First-principles data

Crystal	Symmetry	Case	Theory	Remark	Result
Cd3S2Se	P-3m1	-	LAK	doubtful: it includes the strain energy of another functional's geometry	E_form -0.74 eV/atom
Sr2SnHfO6	P4/mmm	external pressure of 8 GPa	r²SCAN	-	atomic volume 13.1 Å³/atom
Fe3Co4Pt	Cmmm	-1.2% [001] uniaxial strain	GGA-PBEsol	-	DOS within ~0.2 eV of EF 0.653 states/eV per atom; spin polarisation near the Fermi level -42.23 %; highest spin magnetic moment among all atomic sites 2.735 μB; total energy per atom referenced to zero strain 0.701 meV per atom; axial stress under uniaxial loading (tensile positive) -1.172 GPa
lead zirconate titanate 50/50	Imm2	-	GGA-PBE	-	maximum first-shell Zr–neighbour separation r_max 2.267 Å